Simulation summary

| Formula | Symmetry | Case | Method | Remark | Result |
|---|---|---|---|---|---|
| Ba₂Pd | P4₂/mnm, No. 136 | - | r2SCAN | - | volume 45.0 Å3/atom |
| La₆BiS₇ | R3, No. 146 | - | r2SCAN, with independent particles | - | 193 nm k value of the film 2.06; film RI at 193 nm 2.06; layer thickness d (OD = 3, λ = 193 nm) 51 nm |
| Sr₂La₃B₂₄H₄ | I4/mmm, No. 139 | - | r2SCAN | - | bulk modulus 120 GPa |
| Pd2Cu11Zn7 | Pmmm | (501) surface | r2SCAN | - | workfunction 4.78 eV |
| MgAl₃GeN₅ | Pmn2₁, No. 31 | - | r2SCAN | - | bulk modulus 191 GPa |
| KTlGa2Te3 | Cmcm | temperature: 300 | Boltzmann equation in PET-MAD, on a structure that the potential relaxed and DFT didn't | - | off-diagonal share of the lattice thermal conductivity at 300 K in an MLIP-based BTE calculation 26.77 %; relative contribution of four-phonon processes to the scattering of heat-carrying modes at 300 K, from the Boltzmann transport equation with a machine-learned potential 11.9 %; MLIP-BTE mean free path Λ50 at 50% thermal conductivity accumulation at 300 K 11.1 nm; κ_lat (a axis, 300 K, MLIP-BTE) 0.47 W/(m·K); lattice thermal conductivity along the b axis at 300 K from the Boltzmann transport equation with a machine-learning potential 0.53 W/(m·K); c-axis lattice thermal conductivity at 300 K from the Boltzmann transport equation with a machine-learned potential 0.52 W/(m·K) |
| Ba₅SrTe₂O₁₂ | I4₁/a, No. 88 | temperature: 300 | Boltzmann equation in r2SCAN+rVV10 | - | average lattice thermal conductivity at 300 K from the Boltzmann transport equation with r2SCAN 0.71 W/(m·K); lattice thermal conductivity along the least conductive direction at 300 K (BTE, r2SCAN) 0.62 W/(m·K); max-to-min anisotropy ratio of the phonon thermal conductivity at 300 K from r²SCAN BTE calculations 1.23; average frequency-normalised phonon broadening at 300 K from r2SCAN including dispersion interactions 4.8 %; off-diagonal share of the phonon thermal conductivity at 300 K (r2SCAN including dispersion interactions) 63 % |
| TlAuS(112) surface | P4₂/nmc, No. 137 | - | r2SCAN | - | surface energy 0.23 J/m^2 |
| Cd₂Si₃Se₈ | P-4, No. 81 | - | r2SCAN | - | volume 27.1 Å3/atom |
| RhSnSbO₆ | P4₂nm, No. 102 | - | r2SCAN | - | crystal density 7.07 g/cm3; energy relative to the most stable decomposition products 2 meV atom⁻¹; E_coh per atom 4.63 eV atom⁻¹ |
| bcc SF6 | Im-3m | - | r2SCAN+rVV10 | - | magnetic moment per atom 0.00 μB per atom |
| ZnSb₂(120) surface | P2₁/c, No. 14 | - | r2SCAN | perhaps lowered by a distortion | surface energy 0.41 J/m^2 |
| Zr4TiN5 | I4/m | - | r2SCAN, with independent particles | - | 365 nm k value of the film 0.66; film RI at 365 nm 1.25 |
| InAl₄N₅ | Cmc2₁, No. 36 | - | HSE06 | - | volume 11.2 Å3/atom |
| VO(AsO4) | C2 | temperature: 300 | r2SCAN | - | highest principal lattice thermal conductivity (LTC) at 300 K from an r2SCAN phonon BTE calculation 6.92 W/(m·K); isotope-pure κph at T = 300 K, averaged over directions (BTE, r2SCAN) 5.22 W/(m·K); four-phonon scattering rate of heat-carrying phonons normalized to their total rate at 300 K (Boltzmann equation, r2SCAN functional) 10.0 %; MFP below which phonons contribute 50% of κ_lat at 300 K (r²SCAN, BTE) 31.4 nm; κ_lat along the a axis at 300 K from the phonon Boltzmann equation in r2SCAN 6.72 W/(m·K); b-axis κl at T = 300 K obtained by solving the BTE with the r²SCAN functional 2.07 W/(m·K) |
| Li₄Be₃B₃(332) surface | Im-3m, No. 229 | - | r2SCAN | - | surface energy 0.72 J/m^2 |
| Pb₆ZrO₈ | P2₁/c, No. 14 | gap: HSE06, wavelength: 248, period: 100, width: 30, height: 180 | Meep, on r2SCAN with the gap of HSE06 | - | wire-grid polarizer extinction ratio at 248 nm 58.8 dB; optical transmission through the wire-grid polarizer (WGP) at 248 nm 34 % |
| Cs₂HgSiTe₄ | C2/c, No. 15 | - | r2SCAN+rVV10 | - | magnetic moment per atom 0.00 μB per atom |
| MgCdS₂ | P3m1, No. 156 | - | HSE06 | - | theoretical minimum vertical gap between the valence and conduction bands 2.64 eV |
| HgZnGeS₄ | I-4, No. 82 | - | r2SCAN | - | shear modulus 24 GPa; Young's modulus (Y) 61 GPa |
| Mg₃NiO₄ | Pm-3m, No. 221 | temperature: 300 | Boltzmann equation in PET-OMat, on a structure that the potential relaxed and DFT didn't | - | average phonon thermal conductivity at 300 K from Boltzmann transport with an ML potential 26.98 W/(m·K); MLIP-BTE lattice thermal conductivity κL in the best-conducting direction at 300 K 26.98 W/(m·K); MLIP-BTE phonon thermal conductivity at 300 K, minimised over all directions 26.98 W/(m·K); max/min LTC anisotropy at 300 K (MLIP-BTE) 1.00; average lattice thermal conductivity without isotope scattering at 300 K from the Boltzmann transport equation with a machine-learned interatomic potential 28.18 W/(m·K); mean relative phonon linewidth at 300 K (BTE, machine-learning potential) 1.22 % |
| LiVCl₆(2-1-16) surface | R-3, No. 148 | - | r2SCAN+rVV10 | perhaps lowered by a distortion | surface energy 0.22 J/m^2 |
| HfTiPt6 | P63/mmc | - | r2SCAN | - | crystal density 18.62 g/cm3; energy relative to the most stable decomposition products 10 meV atom⁻¹; E_coh per atom 6.66 eV atom⁻¹; D(EF) 0.13 per eV per atom |
| SrSnS₂ | Pm, No. 6 | - | r2SCAN+rVV10 | - | volume 25.2 Å3/atom |
| GeSi₈C₉ | I-4m2, No. 119 | - | r2SCAN | - | average sound velocity vm 8.12 km s⁻¹; highest acoustic velocity v_max over all propagation directions 12.55 km s⁻¹; min. single-crystal sound speed (all directions) 6.20 km s⁻¹; polycrystalline acoustic impedance 41.7 MRayl; minimum lattice thermal conductivity at 300 K (Cahill model) 1.71 W/(m·K) |
| Se₅S | C2, No. 5 | - | r2SCAN+D4 | - | magnetic moment per atom 0.00 μB per atom |
| YMgSi(10-14) surface | P6₃/mmc, No. 194 | - | r2SCAN | - | surface energy 1.15 J/m^2 |
| SrCu₂O₃ | Cmmm, No. 65 | - | HSE06, on the structure from r2SCAN+U+rVV10, of the electrons alone, at long wavelengths | - | refr. index 2.151; birefringence δ 0.588 |
| HfMn | Pm-3m, No. 221 | - | r2SCAN | - | bulk modulus 67 GPa |
| ScTiH₄ | R-3m, No. 166 | - | rev-vdW-DF2 | - | magnetic moment per atom 0.00 μB per atom |
| MnCo₂Al₃ | P-3m1, No. 164 | - | r2SCAN | - | maximum atomic magnetic moment μ_max 3.27 Bohr magnetons; spontaneous magnetization 0.73 T; abs(P(EF)) 25 %; energy gain of the FM state over the most stable alternative spin configuration 8.6 meV per magnetic atom |
| BeAl₃ | Pm-3m, No. 221 | - | PBEsol | - | crystal density 2.59 g/cm3; energy relative to the most stable decomposition products 159 meV atom⁻¹; D(EF) 0.39 per eV per atom |